Simulation summary

Compound  System  Functional  Remark  Result
slab model of the orthorhombic Pbcn Hf₀.₅Zr₀.₅O₂ (100) surface (free-standing, 6 cation layers)  indexed on a 4.9 × 5.7 × 5.2 Å cell, Hf and Zr in alternate planes, with 1 HF taken up on each face per 30 Å² cell  HSE06 on r2SCAN+rVV10 geometries  not checked against measurements; sensitive to the arrangement of H; the k-mesh can miss a band edge  electron affinity measured from the bulk EC to the mean of the two surface vacuum levels 2.75 eV
a free-standing (101) film of 8 cation layers cut from polar orthorhombic (Pca21) HfO2  polar axis c, with 3 HF taken up on each face per 36 Å² cell  one-shot HSE06 on r2SCAN+rVV10 orbitals and geometries  not checked against measurements; it may have no barrier to the lower form; sensitive to the arrangement of H; only metastable; the k-mesh can miss a band edge  χ (bulk CBM, P⁺ surface) 0.51 eV